First-principles data

With r²SCAN, we obtain for Ni2Pd4CuAg [P4/mmm] a mean atomic volume of 14 Å³ per atom.
With r2SCAN+DMFT at 600 K with a fixed double counting, paramagnetic, we obtain for MgVMo3N6 [P6322] (double counting: fixed, bands: r2scan, kelvin: 600) a gap in the paramagnetic DMFT spectral function of 0.0 eV, a maximum single-axis long-lived local moment of the paramagnetic phase from DMFT of 0.90 μB and a largest equal-time local moment along one axis in DMFT of 1.76 μB.
Calculations on Mn5TeCl9 [P21/c] with a study of an altermagnet's splitting in HSE06 (with r2SCAN+rVV10's k-mesh correction) (remark: from a coarse k-mesh) yield a mean altermagnetic spin-splitting energy calculated with the HSE06 hybrid functional of 0.083 eV.
With r²SCAN, we obtain for Nb5Co3 [Im-3m] a shear modulus of 77 GPa and a tensile modulus of 202 GPa.
Calculations on MgFeAlTe4 [P3m1] with r2SCAN, by a search for non-collinear orders yield a total magnetization from a noncollinear calculation of 0.00 μB per formula unit.
With r²SCAN, we obtain for FeVS3 [R3c] a mean atomic volume of 17 Å³ per atom.
Calculations on InNbRuS5 [I-4] with r2SCAN+rVV10 yield a mean atomic volume of 20 Å³ per atom.
With r2SCAN+U+rVV10, we obtain for FeAsO3 [R-3] a shear modulus of 29 GPa and a tensile modulus of 73 GPa.
Calculations on Cs8VAs14O3F (102) [P1] with r2SCAN+rVV10 (remark: perhaps lowered by a distortion) yield a surface energy per unit area of 0.2 J/m^2.
With r²SCAN, we obtain for Zr2RuO6 [Pca21] a formation energy from the elements of -2.8 eV atom⁻¹.
Calculations on Ni7(TeO3)6Cl2 [R-3] with a test of r2SCAN+U's magnetic order (no splitting calculated) yield a mean altermagnetic spin-splitting energy calculated with the HSE06 hybrid functional of 0.000 eV.
Calculations on AuSn2SiAs3 [R3m] with r2SCAN+rVV10 yield a crystallographic density Dx of 6.30 g/cm^3, a signed distance to the hull of all other phases (positive above) of 162 meV per atom, an energy of cohesion of 3.49 eV atom⁻¹ and a DOS at EF of 0.26 per eV per atom.
Calculations on V2Mn3C3 [C2/m] with r²SCAN yield a mean atomic volume of 10 Å³ per atom.
With r²SCAN, we obtain for InTiN2 [Pna21] a magnetic moment per atom of 0.0 μB/atom.
Calculations on NiSnSb2S6 [P21/c] with r2SCAN+rVV10 yield a formation energy from the elements of -0.4 eV atom⁻¹.
Calculations on Mn2Al2Sn3Si2 [I4/mmm] (no spin) with r²SCAN yield a crystallographic density Dx of 5.92 g/cm^3, an energy of cohesion of 3.71 eV atom⁻¹ and a DOS at EF of 0.457 per eV per atom.
With r2SCAN+rVV10, we obtain for Co2Zn [P-3m1] a calculated electronic band gap of 0.0 eV.
With r²SCAN, we obtain for Mg2Ga2O5 [P2/m] a crystallographic density Dx of 4.98 g/cm^3, a signed distance to the hull of all other phases (positive above) of 31 meV per atom and an energy of cohesion of 5.08 eV atom⁻¹.
Calculations on FePS3 (iron phosphorus trisulfide) [C2/m] with r2SCAN+rVV10 yield a magnetic moment per atom of 0.0 μB/atom.
With r2SCAN+rVV10, we obtain for OsSb2O7 [C2/c] a largest atomic magnetic moment of 0.82 μB, a volume magnetization μ0M of 0.00 T and an energy by which FM order is favored over the best competing order of -173 meV per magnetic atom.
Calculations on Ba2Si(BF4)2F6 (021) [C2/m] with r²SCAN yield a surface energy per unit area of 0.3 J/m^2.
Calculations on A-site-ordered spinel CuInCr4S8 with HSE yield a calculated lowest direct bandgap of 1.84 eV.
Calculations on Ba3Ru2P4 [Fdd2] with r²SCAN yield a magnetic moment per atom of 0.0 μB/atom.
With r²SCAN, we obtain for TiNiGe [P3m1] a shear modulus of 91 GPa and a tensile modulus of 230 GPa.